First-principles data

According to r²SCAN+rVV10 with HSE06's edges, Ca₃Hf₂O₇ (space group Cmc2₁, #36) (partner: Ag(001), face: (1 0 0)) has an n-type Schottky barrier height with Ag(001) (r2SCAN+rVV10, HSE06 band edges) of 3.08 eV and a r2SCAN+rVV10 Schottky barrier (EF − E_VBM) against Ag(001) using HSE06 band edges of 3.09 eV.